Simulation summary

HCl-mediated Ga–N bond scission in the GaN model cluster GaF2(H2O)-NHGa(OH)2(H2O) in water, extra explicit H2O: 3, etchant: 1 mol/L, preassociated, pathway: metal binds incoming ligand first
functional: B3LYP-D4/C-PCM
remark: this method missed its lab check; the metal has fewer neighbors than in many solids, so may react far more easily than its film; the metal may hold too few waters; ωB97M-V's barriers on metals are below measured ones; forms with a further bridge, which can be much lower, were left out
ΔG at 25 °C from the lower to the upper of the two points defining the ωB97M-V barrier: 56.4 kJ/mol

OH⁻ attack on Si(SiH3)3–Br (molecular model of silicon after a halogen etch) in water with rupture of the Si–Br bond, no extra explicit waters, [etchant] = 1 mol/L, direct path with no adduct formed
functional: B3LYP-D4/C-PCM
remark: this method missed its lab check; rough, as its top isn't a saddle; with so few waters the barrier may be far off
ΔG at 25 °C from the lower to the upper of the two points defining the ωB97M-V barrier: 20.5 kJ/mol

Sc–O bond cleavage by F⁻ in the scandium silicate cluster model Sc(OH)2(H2O)-OSi(OH)3 in aqueous solution, 3 additional explicit water molecules, 1 M etchant, pathway in which the metal first binds the incoming group
functional: B3LYP-D4/C-PCM
remark: this method missed its lab check; the metal has fewer neighbors than in many solids, so may react far more easily than its film; the metal may hold too few waters; ωB97M-V's barriers on metals are below measured ones; forms with a further bridge, which can be much lower, were left out
ΔG at 25 °C from the lower to the upper of the two points defining the ωB97M-V barrier: 41.8 kJ/mol

Si-Si oxidation in Si(SiH3)2F-SiH3 (Si cluster model) by aqueous H2O2 + HCl, 3 extra explicit H2O, preassociated etchant at 1 mol/L, concerted oxidation
functional: B3LYP-D4/C-PCM
remark: this method missed its lab check
ΔG at 25 °C from the lower to the upper of the two points defining the ωB97M-V barrier: 90.8 kJ/mol

aqueous-phase Si–N bond breaking by HCl in silicon nitride modeled by the Si(NH2)2F-NHSiH3 cluster, extra explicit H2O: 3, etchant: 1 mol/L, preassociated, mechanism: associative
functional: B3LYP-D4/C-PCM
remark: this method missed its lab check; probably overstates the barrier, as another protonated group would leave first; another of the molecules may react from a side branch more easily; ωB97M-V's Si-N barriers are far below those from measured etch rates
ΔG at 25 °C from the lower to the upper of the two points defining the ωB97M-V barrier: 76.1 kJ/mol

the aqueous cleavage of the Al-O bond of AlF2(H2O)-OAl(OH)2(H2O) (a cluster model of Al2O3) by HF2⁻, 3 further explicit waters, etchant at 1 mol/L, a path on which the metal first binds the new group
functional: B3LYP-D4/C-PCM
remark: this method missed its lab check; the metal has fewer neighbors than in many solids, so may react far more easily than its film; the metal may hold too few waters; ωB97M-V's barriers on metals are below measured ones; forms with a further bridge, which can be much lower, were left out
ΔG at 25 °C from the lower to the upper of the two points defining the ωB97M-V barrier: 23.2 kJ/mol

aqueous-phase silicon–nitrogen bond hydrolysis assisted by H3PO4 in silicon nitride modeled as the Si(NH2)3-NH2 cluster, associative attack at 1 molar etchant, with 3 more water molecules included explicitly
functional: B3LYP-D4/C-PCM
remark: this method missed its lab check; ωB97M-V's Si-N barriers are far below those from measured etch rates
ΔG at 25 °C from the lower to the upper of the two points defining the ωB97M-V barrier: 13.8 kJ/mol

acid hydrolysis of the Zr–O bond in the ZrO2 cluster model Zr(OH)3-OZr(OH)3 by aqueous H3O⁺, hydrolysis reaction, 4 additional explicit waters, etchant concentration 1 mol/L
functional: B3LYP-D4/C-PCM
remark: this method missed its lab check; the metal has fewer neighbors than in many solids, so may react far more easily than its film; the metal may hold too few waters; ωB97M-V's barriers on metals are below measured ones; forms with a further bridge, which can be much lower, were left out
ΔG at 25 °C from the lower to the upper of the two points defining the ωB97M-V barrier: 52.5 kJ/mol

aqueous cleavage of the Si-Si bond of SiH2-Si on an edge of a ten-atom cage cut from silicon and capped with H, as on a (100) face (a cluster model of silicon) by acid hydrolysis with H3O⁺, explicit solvation by 3 extra waters, 1 molar etchant, direct channel, not via an adduct
functional: B3LYP-D4/C-PCM
remark: this method missed its lab check; probably too high, as the hydronium must stay beside the bond
ΔG at 25 °C from the lower to the upper of the two points defining the ωB97M-V barrier: 191.6 kJ/mol

aqueous cleavage of the Si-H bond of Si(OSiH3)2(SiH3)-H (a cluster model of silicon's native oxide) by HF with H3O⁺, extra explicit H2O: 3, etchant: 1 mol/L, preassociated, mechanism: associative
functional: B3LYP-D4/C-PCM
remark: this method missed its lab check
ΔG at 25 °C from the lower to the upper of the two points defining the ωB97M-V barrier: 95.8 kJ/mol

H3PO4-mediated Zr–O bond scission in the ZrO2 model cluster Zr(OH)2F-OZr(OH)3 in water, 3 additional explicit water molecules, 1 M etchant, pathway in which the metal first binds the incoming group
functional: B3LYP-D4/C-PCM
remark: this method missed its lab check; the metal has fewer neighbors than in many solids, so may react far more easily than its film; the metal may hold too few waters; ωB97M-V's barriers on metals are below measured ones; forms with a further bridge, which can be much lower, were left out
ΔG at 25 °C from the lower to the upper of the two points defining the ωB97M-V barrier: 28.8 kJ/mol

HF attack in aqueous solution that breaks the Si–Si bond of SiH2-Si on a (100)-type edge of a ten-atom silicon cage passivated with hydrogen, associative attack at 1 molar etchant, with 3 more water molecules included explicitly
functional: B3LYP-D4/C-PCM
remark: this method missed its lab check; rough, as its top isn't a saddle
ΔG at 25 °C from the lower to the upper of the two points defining the ωB97M-V barrier: 122.7 kJ/mol